Simulation summary

Na3Ca2SbO6 (Fddd); DFT-r2SCAN; electron mass (along a) 0.42 m_e; electron mass (along c) 0.45 m_e; electron mass (along b) 0.46 m_e
NaCeP4O12 (P21/c); DFT-HSE06; sizes of the largest moments within atomic spheres (Ce) 0.95 μB
monoclinic Zr₂Pd₂Al (C2/c, #15); DFT-r2SCAN (remark: metallic, and in good metals electrons carry most of the heat); bulk over shear modulus 3.57; longitudinal sound speed 5.04 km/s; transverse sound speed 2.27 km/s; mean sound speed 2.56 km/s; Debye temperature 291 K; minimum lattice thermal conductivity 0.77 W/(m K)
tetragonal MgRuSi₄ (I4/mcm, #140); DFT-r2SCAN; states at the Fermi level 0.13 per eV per atom
Sc2NiIrIn4 (Amm2); DFT-r2SCAN; states at the Fermi level per eV per atom of its element (Sc 3d) 0.79; states at the Fermi level per eV per atom of its element (Ni 3d) 0.41; states at the Fermi level per eV per atom of its element (Ir 5d) 0.36; states at the Fermi level per eV per atom of its element (In 5s) 0.035; states at the Fermi level per eV per atom of its element (In 5p) 0.35
rhombohedral MgAgAu₄Al₂ (R-3m, #166); DFT-r2SCAN; states at Fermi level with spin-orbit coupling 0.26 per eV per atom
rhombohedral Ca₃MgAl₈ (R3m, #160); DFT-r2SCAN; electrons per atom (filled shells, Al 3p) 2.5; band centre from the Fermi level (filled shells, Al 3p) -3.03 eV
tetragonal ScCrAl₅ (P4/mmm, #123); DFT-r2SCAN; states at the Fermi level per eV per atom of its element (Sc 3d) 0.40; states at the Fermi level per eV per atom of its element (Cr 3d) 0.76; states at the Fermi level per eV per atom of its element (Al 3p) 0.23
rhombohedral CeSc₃Ru₃ (R3m, #160), 99Ru Mössbauer parameters; DFT-r2SCAN; isomer shift against Ru metal (Ru) -0.04 mm/s; quadrupole coupling (Ru) 1.16 mm/s; field gradient Vzz (Ru) 15.0 ×10²¹ V/m²; field gradient's asymmetry (Ru) 0.17
tetragonal MgTi₂FeIr₂Ga₂ (P-4m2, #115); DFT-r2SCAN; mean Bader charge (Mg) 1.57 e; mean Bader charge (Ti) 1.34 e; mean Bader charge (Fe) 0.03 e; mean Bader charge (Ir) -2.15 e; mean Bader charge (Ga) 0.00 e
CsTlWS4 (P21/m); r²SCAN+rVV10; hole mass (along a) 0.77 m_e; hole mass (along b) 1.1 m_e
orthorhombic Mg₄In₂Ga (Immm, #71); DFT-r2SCAN; plasma frequency 5.93 eV; rms Fermi velocity 10.8 ×10⁵ m/s; resistivity times mean free path 16.3 ×10⁻¹⁶ Ω m²; lowest plasma frequency 3.23 eV; highest plasma frequency 7.56 eV; resistivity times mean free path along best axis 11.0 ×10⁻¹⁶ Ω m²